{"formula": "Cu2GeS3", "sg": "#44", "xc": "r2SCAN meta-GGA", "longest S bond length in the first coordination shell [Å]": 2.357}
{"formula": "HfRu4Zn2Ge", "sg": "#123", "xc": "DFT-LDA", "electronic density of states near the Fermi level (within about 0.2 eV) [states/eV per atom]": 0.990}
{"formula": "stannite Cu2CdGeSe4", "case": "uniaxial [110] strain of +2.4%", "xc": "HSE06 hybrid DFT", "calculated energy band gap [eV]": 0.78, "expt.": "unstrained Cu2CdGeSe4 (α, stannite type, I-42m): band gap 1.2 eV"}
{"formula": "Ni2BiSbAs2", "sg": "#4", "xc": "DFT (PBEsol)", "average volume per atom [Å^3/atom]": 18.3}
{"formula": "Mn2FeCo", "sg": "#38", "case": "-1% isotropic strain within the (001) plane", "xc": "r2SCAN meta-GGA", "lattice parameter a [Å]": 3.804, "b [Å]": 2.398, "c-axis length [Å]": 17.63, "calculated density [g/cm^3]": 9.279, "mean nearest-neighbour distance [Å]": 2.334, "d_min(Co–first shell) [Å]": 2.330}
{"formula": "TaMoS2Se2", "case": "2D sheet, +2% uniaxial strain along the shortest lattice vector", "xc": "WC", "calculated energy band gap [eV]": 0.00}
{"formula": "VWCN", "sg": "#156", "xc": "r2SCAN meta-GGA", "electronic density of states near the Fermi level (within about 0.2 eV) [states/eV per atom]": 0.539}
{"formula": "MoPtGa", "sg": "#65", "case": "+2% axial strain along [100] at fixed cross-section", "xc": "r2SCAN meta-GGA", "mean nearest-neighbour distance [Å]": 2.618, "d_min(Mo–first shell) [Å]": 2.529, "longest Mo bond length in the first coordination shell [Å]": 2.943}
{"formula": "NiBi2O6", "sg": "#136", "case": "NSP calculation", "xc": "HSE06 hybrid DFT", "calculated energy band gap [eV]": 0.00}
{"formula": "Ca3GeO5", "sg": "#215", "case": "-1.5% isotropic strain within the (001) plane", "xc": "rigid-ion Morse (force field)", "strain energy [meV/atom]": 1.259, "average in-plane stress (σxx + σyy)/2 (tensile > 0) [GPa]": -0.924}
{"formula": "ScZr5", "sg": "#8", "xc": "r2SCAN meta-GGA", "electronic density of states near the Fermi level (within about 0.2 eV) [states/eV per atom]": 0.721}
{"formula": "Na2CdBr4", "sg": "#65", "case": "uniaxial [001] strain of -2.25%", "xc": "r2SCAN meta-GGA", "electron effective mass [m_e]": 0.39}
{"formula": "Na2Ta2Se3S", "sg": "P3m1", "case": "+1% biaxial strain in the (0001) plane", "xc": "GLLB-SC", "calculated energy band gap [eV]": 1.10}
{"formula": "Fe5Ir4", "sg": "#139", "case": "[110], [001] shear strain component = +1.2%", "xc": "r2SCAN meta-GGA", "remark": "not the ground state", "electronic density of states near the Fermi level (within about 0.2 eV) [states/eV per atom]": 0.911, "spin polarization around the Fermi energy [%]": -6.10, "highest spin moment of any atom [μB]": 2.840}
{"formula": "C18H12N4", "sg": "P-1", "xc": "DFT-LDA", "remark": "doubtful", "harmonic mean of the directional hole effective masses [m_e]": 0.894}
{"formula": "Mn5Pt", "sg": "#65", "case": "[001], [100] shear strain component = +3.38%", "xc": "HSE06 hybrid DFT", "electronic density of states near the Fermi level (within about 0.4 eV) [states/eV per atom]": 0.374}